{"formula": "ScY4Te5", "sg": "I4/mmm", "xc": "r2SCAN+rVV10", "formation energy [eV atom⁻¹]": -1.49}
{"formula": "Pt2HfMg", "sg": "Cmcm", "xc": "r2SCAN meta-GGA", "formation energy [eV atom⁻¹]": -1.04}
{"formula": "TiNaCsBr6", "sg": "P312", "xc": "r2SCAN+rVV10", "formation energy [eV atom⁻¹]": -1.57}
{"formula": "PuLi8S6", "sg": "R-3", "xc": "r2SCAN meta-GGA", "formation energy [eV atom⁻¹]": -1.57}
{"formula": "MoKRbSe4", "sg": "P21/m", "xc": "r2SCAN+rVV10", "formation energy [eV atom⁻¹]": -0.97}
{"formula": "SnNb14Sb", "sg": "Cmmm", "xc": "r2SCAN meta-GGA", "formation energy [eV atom⁻¹]": -0.09}
{"formula": "AgSeS", "sg": "R3m", "xc": "r2SCAN meta-GGA", "formation energy [eV atom⁻¹]": -0.04}
{"formula": "CuNiCaP2", "sg": "I-4m2", "xc": "r2SCAN meta-GGA", "formation energy [eV atom⁻¹]": -0.79}
{"formula": "Ga2IrSc3", "sg": "P4/mmm", "xc": "r2SCAN meta-GGA", "formation energy [eV atom⁻¹]": -0.81}
{"formula": "Pt5GeSi", "sg": "P4/mmm", "xc": "r2SCAN meta-GGA", "formation energy [eV atom⁻¹]": -0.46}
{"formula": "MnMgRbCl5", "sg": "C2/c", "xc": "r2SCAN+U+rVV10", "formation energy [eV atom⁻¹]": -1.96}
{"formula": "ordered K0.5Na0.5NpBr4", "sg": "P-1", "xc": "r2SCAN+U", "formation energy [eV atom⁻¹]": -1.91}